Formula & Symmetry & System & Theory & Remark & Result \\
\hline
an isolated pair of neutral P and Pb atoms & - & lowest electronic state found & scalar-relativistic r2SCAN & - & HOMO level at 0.3 Å separation -2.30 eV; HOMO level at 0.35 Å separation -2.29 eV; HOMO level at 0.4 Å separation -2.11 eV; HOMO level at 0.45 Å separation -2.60 eV; HOMO level at 0.5 Å separation -3.00 eV; HOMO level at 0.6 Å separation -2.84 eV \\
dissociation of gaseous CuCl(PF3) into CuCl and PF3 & - & - & B2GP-PLYP-D3(BJ)//ωB97X-D3(BJ) & not checked against measurements & energy required to break the bond at T = 0 K 1.73 eV \\
polar orthorhombic (Pca2_1) HfO2, Ce on 6.25% of cation sites, dopants filling adjacent cation planes in turn, planes normal to the polar phase's c axis & - & σ = 0, Hf30Ce2O64 simulation cell, monodomain, direction 1 = longest axis, direction 3 = +P defined from the fluorite structure & PBEsol & not checked against measurements & elastic constant C11 377 GPa; elastic constant C22 391 GPa; elastic constant C33 379 GPa; elastic constant C23 133 GPa; elastic constant C13 118 GPa; elastic constant C12 153 GPa \\
Si(111) with one H bonded to every outermost Si atom & - & etch step (*Si)2SiF2 + HF(g) + HF(g) → (*Si)SiF3 + *SiH + HF(g) (HF breaking the Si-Si back bond, with a second HF as the proton's relay; once the site has reacted with 1 HF), 1.15 nm² supercell & ωB97M-V//r2SCAN+rVV10 with a CCSD(T) cluster correction & not checked against measurements & E_ads of both molecules together before reaction (negative if bound) -0.62 eV; energy of reaction between the separated reactants and the separated products -1.27 eV; E(adsorbed products) − E(separated reactants) -1.49 eV; desorption energy of the gaseous reaction product 0.21 eV \\
dissociative electron attachment to gas-phase TiF2(NH3) producing TiF2⁻ and NH3 & - & - & B2GP-PLYP-D3(BJ)//ωB97X-D3(BJ) & not checked against measurements & thermodynamic threshold (T = 0 K) 0.22 eV \\
amorphous In-Ga-Zn oxide (In:Ga:Zn = 2:1:1) & - & Zn atom (bonded to 4 O at 1.87 to 2.10 Å), defect-free, quenched sample 5 & LAK on r2SCAN geometries & such values missed their lab check; a learned potential made the glass & nuclear quadrupole coupling constant C_Q of ⁶⁷Zn -21.8 MHz \\
Cr (single atom) / free-standing pristine 1L GaSe & - & - & RPBE on r2SCAN+rVV10 geometries & not checked against measurements & energy barrier for passing through the monolayer from its lowest-energy site 1.05 eV \\
the reaction Al(CH3CH(CH2)CH3)2(hfac)* → Al(CH3CH(CH2)CH3)(hfac)* + CH3CH(CH2)CH3* on Al-terminated θ-CuAl2(001) & - & hfac: hexafluoroacetylacetonate & r2SCAN+rVV10//rev-vdW-DF2 & this method puts whole depositions too far uphill & reaction energy at infinite separation of the adsorbed species -0.44 eV \\
gaseous W(CO)4(CNMe) & - & name: tetracarbonyl(methyl isocyanide)tungsten & ωB97M-V//ωB97X-D3(BJ) & - & energy of the relaxed cation relative to the cation at the neutral geometry -0.19 eV; E(anion, optimized) − E(anion, neutral geometry) -0.25 eV \\
Ge:B (Fd-3m, [B] = 6.8×10²⁰ cm⁻³, 1.56% of Ge sites) & - & non-SOC calculation, ordered array of neutral impurities, host at its undoped r2SCAN lattice constants, conduction band edge defined at L & HSE06 on r2SCAN geometries & this method missed its lab check; the band edge that is followed isn't the host's outermost in this method & theoretical doping-induced band gap change between the host-like band edges -0.051 eV \\
InP & F-43m & sheared along [11-2] on (111) with all other stress components relaxed to a constant 2 GPa hydrostatic tension, stress and strain in excess of their hydrostatic values & r²SCAN & - & shear-induced dilatation at 1.4% shear strain 0.0 %; shear-induced dilatation at 3.5% shear strain 0.0 %; shear-induced dilatation at 7% shear strain -0.1 %; shear-induced dilatation at 10.5% shear strain -0.3 %; shear-induced dilatation at 14% shear strain -0.6 %; shear-induced dilatation at 17.5% shear strain -0.9 % \\
reaction Ni(CH2CHCH2)Cp(g) + 2 SiH3N(CH3)2(g) → NiSi2(s) + CpH(g) + CH3CHCH2(g) + 2 HN(CH3)2(g) + H2(g) & - & - & rev-vdW-DF2 & this method missed its lab check, putting depositions too far uphill & ZPE-uncorrected reaction energy (electronic energies only) -1.87 eV; reaction free energy at 200 °C with each gas at 1 bar -2.86 eV; reaction free energy at 300 °C with each gas at 1 bar -3.11 eV; reaction free energy at 400 °C with each gas at 1 bar -3.35 eV \\
NH2- and NH-terminated a-Si3N4 (rearranged structure) & - & one impact of a neutral 50 eV Ar atom, incident along the normal, on a line that passes 1.12 Å from N 4.2 Å below the top and 0.41 Å from Si 5.2 Å below the top, slab at 0 K, at the moment of the greatest force on the projectile & r²SCAN & not checked against measurements; one trajectory, not a mean; a learned potential made the glass & P.E. w.r.t. the resting slab and a non-interacting projectile 20.14 eV \\
clean Cu(111) surface & - & reaction MeSH → CH3S* + H* (by C-H scission; MeSH = methanethiol), surface cell area 0.88 nm² & r2SCAN+rVV10 & this method missed its lab check on barriers & activation energy from the adsorbed state 1.44 eV; ΔE‡ relative to the separated reactants 0.58 eV \\
TiN & Fm-3m & tensile axis ∥ [110], all other σij = 0 & r²SCAN & - & Ti-N bond length (most elongated bond of this type) under a tensile strain of 12.5% 2.223 angstrom \\
the third intermediate in the aqueous cleavage of the Si-N bond of Si(OH)3-NHSiH3 (a cluster model of silicon nitride) by HO2⁻ (keeping its O-O bond) & - & 3 further explicit waters, etchant at 1 mol/L, associative path; at this point: adduct & B3LYP-D4/C-PCM & - & d(Si–N) for the bond to the leaving group 2.083 angstrom \\
zinc-blende GaAs & - & Cr on the Ga site, -1 charge state with 4 unpaired e⁻, excluding scattering by free carriers & HSE06 (partly with r2SCAN force constants) + T-matrix and Boltzmann transport & the same calculation in r2SCAN missed its lab check on dopants that give free carriers; the defect's scattering is probably a little low; leaves out scattering by the defect's spin or reorientation; rough, as its electronic state depends on the k-points & phononic thermal conductivity at 300 K with 1 × 10¹⁷ defects per cubic centimeter 45.8 W/(m K); phonon thermal conductivity at 300 K and a defect density of 1 × 10¹⁸ cm⁻³ 43.4 W/(m K); κ_lat(300 K) at a defect concentration of 1×10¹⁹ cm⁻³ 33.8 W/(m K); 300 K lattice thermal conductivity at a defect density of 1E20 cm-3 18.3 W/(m K); lattice thermal conductivity κL (300 K, 1e21 defects/cm³) 6.39 W/(m K) \\
Hf0.5Zr0.5O2:Sc (6.25 cat%) in the monoclinic P21/c phase with compensating V_O on 1.56% of sites & - & in-plane lattice fixed to the polar phase's (001) plane at -2% biaxial strain, most stable orientation of this phase, one Hf15Zr15Sc2O63 special quasirandom structure & r2SCAN+rVV10 & - & effective coordination of Sc atoms 6.1; mean bond length of scandium atoms 2.109 angstrom; effective coordination of Hf atoms 6.6; mean bond length of hafnium atoms 2.106 angstrom; effective coordination of Zr atoms 6.6; mean bond length of zirconium atoms 2.118 angstrom \\
a-InGaZnO4 (low density, 4.75 g/cc) & - & O atom (neighbours Ga at 1.78 Å (which has 4 O), Zn at 2.03 Å (4 O), In at 2.07 Å (4 O)), no defects, quench #3, broadening = 1 eV, energy calibrated to expt. ZnO peak & LAK with a full core hole on r2SCAN geometries & not checked against measurements; a learned potential made the glass & O K-edge XAS peak cross-section (1st of 3 peaks) 0.69 Mb; O K-edge XANES peak height (absolute cross section, 2nd of 3 peaks) 1.08 Mb; O K-edge absorption cross section at the 3rd of 3 peaks 0.47 Mb \\
one added water molecule (whole or as two hydroxyls) in amorphous In-Zn oxide (In:Zn = 1:2) & - & mean over sites beside voids & HSE06 & a learned potential made the glass; not checked against measurements, and a related check on crystals missed & dissociation energy ΔE_diss (intact molecule → two hydroxyls) -0.68 eV \\
the gas-phase ligand exchange Si(CH3)3(N(CH3)2) + Si2H6 → SiH(CH3)3 + CH3N(CH3)SiH2SiH3 & - & - & transition-state theory with Eckart tunneling on ωB97M-V//ωB97X-D3(BJ) & not checked against measurements & log10 per-collision reaction probability (HPL, 100 °C) -23.7; log10 per-collision reaction probability (HPL, 200 °C) -20.0; log10 per-collision reaction probability (HPL, 300 °C) -17.7; log10 per-collision reaction probability (HPL, 400 °C) -16.0 \\
SiO2 on (001) silicon (model 4) & - & Si atom (bonded to 1 H at 1.46 Å and 3 O at 1.63 to 1.66 Å; 3.8 Å into the amorphous SiO2 from the interface) in a stack & r2SCAN ΔSCF on HSE06 geometries & atoms' shifts narrowly missed their lab check; one small model of the interface; the frozen core made Si's shifts 12% too large in test molecules; includes this model's interface dipole & Si 2p core-level shift with respect to the mean binding energy in the silicon interior 3.43 eV \\
amorphous In-Zn-O with In:Zn = 1:1 & - & In atom (bonded to 6 O at 2.05 to 2.26 Å), defect-free quenched configuration #4 & r²SCAN & such values missed their lab check, which had only other elements; a learned potential made the glass & ¹¹⁵In quadrupole coupling C_Q (eQV_zz/h) -193 MHz; EFG asymmetry parameter η 0.65 \\
rutile TiO2 with 2 Ti replaced by Y and 1 oxygen vacancy in a supercell of 12 formula units & - & lowest-energy config. found, stress = 0, SG Pm, ideal rutile axes a ≤ b & PBEsol & the same calculation in r2SCAN+rVV10 missed its lab check; the rutile cell can't hold a distortion that may lower it; functionals disagree on whether it's polar; the soft mode is very sensitive to the pseudopotentials; the cell is polar, so this may be a frozen ferroelectric's response; its symmetry isn't settled; undoped rutile TiO2 comes out much too soft & soft phonon frequency for polarization along a -14 cm^-1; soft-mode frequency along the b axis -14 cm^-1; ω_soft (E ∥ c) 227 cm^-1; soft-mode fraction of the ionic dielectric tensor component ε_ion,aa 0.59; soft-mode fraction of the ionic dielectric tensor component ε_ion,bb 0.59; soft-mode dielectric strength normalised to the sum over all polar phonons (E ∥ c) 0.15 \\